DFT results

| compound | case | functional | remark | result |
|---|---|---|---|---|
| Ruddlesden-Popper Sr5Ti4O13 with 4 Sr replaced by Pb per 2 formula units | lowest arrangement found, stress-free, space group P-1 | GGA-PBEsol | not checked against measurements | lowest zone-center optical phonon frequency of the 44-atom cell without LO-TO splitting 38 cm⁻¹; maximum optical phonon frequency at Γ (44-atom cell, LO–TO splitting neglected) 815 cm⁻¹ |
| rutile TiO2 with 1 B for Ti and 1 F for O in 16 formula units | lowest arrangement found, stress-free, space group P1 | GGA-PBEsol | not checked against measurements; the rutile cell can't hold a distortion that may lower it | lowest zone-center optical phonon frequency of the 48-atom cell without LO-TO splitting 68 cm⁻¹; maximum optical phonon frequency at Γ (48-atom cell, LO–TO splitting neglected) 1175 cm⁻¹ |